Calculated properties

CuS2O5 in C2/c; r2SCAN+rVV10; largest spin moment within a sphere: 0.60 μB; best other order less best altermagnet: -0.5 meV per magnetic atom
Sr7Mn4O12 in P21/c; r2SCAN+U; largest spin moment within a sphere: 3.51 μB; best other order less best altermagnet: -54 meV per magnetic atom
FrCmS2 in R-3m; r2SCAN+rVV10; largest spin moment within a sphere: 6.71 μB
Zr5CoSb3 in P63/mcm; DFT-r2SCAN; largest spin moment within a sphere: 1.37 μB; mean spin splitting in the top 1 eV of filled states: 0.063 eV; mean spin splitting in the bottom 1 eV of empty states: 0.054 eV; largest spin polarisation of a current: 0.0 %; best other order less best altermagnet: 0.4 meV per magnetic atom
Rb3FeO3 in C2/m; r2SCAN+U; largest spin moment within a sphere: 3.66 μB
CrCoAl12 in Amm2; DFT-r2SCAN; largest spin moment within a sphere: 0.44 μB
SrCoN in P42/mmc; DFT-r2SCAN; largest spin moment within a sphere: 1.43 μB; best other order less best altermagnet: -362 meV per magnetic atom
AuCrO2 in R-3m; r2SCAN+U; largest spin moment within a sphere: 2.48 μB
Co2RuGaC in P4/mmm; DFT-r2SCAN; largest spin moment within a sphere: 1.09 μB
CrZrF6 in I4/mmm; r2SCAN+U; largest spin moment within a sphere: 3.16 μB
CsNaRuBr6 in C2; r2SCAN+rVV10; largest spin moment within a sphere: 1.39 μB
CrAu5 in Cmmm; DFT-r2SCAN; largest spin moment within a sphere: 3.83 μB
La12MgFe6 in Im-3; DFT-r2SCAN; largest spin moment within a sphere: 2.34 μB
MnAl2TeO8 in Cmmm; r2SCAN+U; largest spin moment within a sphere: 2.59 μB
Li2Cu2TeO6 in C2/m; r2SCAN+U; largest spin moment within a sphere: 0.68 μB
Ni5SnTe2 in I4/mmm; r2SCAN+rVV10; largest spin moment within a sphere: 0.19 μB
V2Si2O7 in P-1; r2SCAN+U; largest spin moment within a sphere: 1.55 μB
PdV2Te6 in C2/m; r2SCAN+rVV10; largest spin moment within a sphere: 1.76 μB
MnSc2NpO8 in Cmmm; r2SCAN+U; largest spin moment within a sphere: 2.61 μB
Li3MnV(PO4)3 in P-1; r2SCAN+U; largest spin moment within a sphere: 4.24 μB
skutterudite EuPt4Ge12; DFT-r2SCAN; largest spin moment within a sphere: 6.79 μB
Ti4WPd3 in P4/mmm; DFT-r2SCAN; largest spin moment within a sphere: 0.67 μB
CaMn2B6 in Immm; DFT-r2SCAN; largest spin moment within a sphere: 2.09 μB
LaCo2Ga3 in Cmcm; DFT-r2SCAN; largest spin moment within a sphere: 1.46 μB